Calculated properties

amorphous InGaZnO4 cooled from the melt at 270 K/ps, O atom (bonded to 3 Ga; 3.17 Å from the defect) at an O vacancy (charge +2; the missing O was bonded to 2 In and 1 Ga; nearest metals Ga at 1.9 Å, In at 2.4 Å, In at 2.6 Å, Ga at 3.5 Å and Ga at 3.5 Å) by DFT (r2SCAN) (remark: not checked against measurements; a learned potential made the glass; without the cell's charged background, about 0.2 eV higher per unit of positive charge; with the core hole its sign may differ) -> initial-state O 1s binding-energy shift (relative to its element's mean in the defect-free film) 0.88 eV, initial-state O 1s binding-energy shift (relative to the same atom without the defect) -0.03 eV